- Cu2CdSiTe2S2 [Fmm2]: DFT (LDA) (remark: doubtful: it includes the strain energy of another functional's geometry) energy relative to the composition-weighted average of Cu2CdSiS4 and Cu2CdSiTe4 in their I-42m forms 57.39 meV per atom